Simulation summary

With r²SCAN molecular dynamics, we obtain for the recoil ejection of SiCl3 from the surface of H-covered Si(111) (one H on each first-layer Si) after incorporating 2.6 HCl units per nm² of surface (individual trajectory after a 4.052 eV surface-normal kick toward the vacuum on SiCl3 as a whole, linked to the slab by 1 Si–Si bond, its Si located 0.82 Å below the uppermost atom, 1.15 nm² cell at 0 K) a restoring force on the SiCl3 group at t = 22.79 fs of 1.92 eV/Å, a restoring force on the SiCl3 group at t = 46.99 fs of 2.08 eV/Å, a restoring force on the SiCl3 group at t = 77.79 fs of 2.04 eV/Å and a restoring force on the SiCl3 group at t = 123.99 fs of 1.46 eV/Å.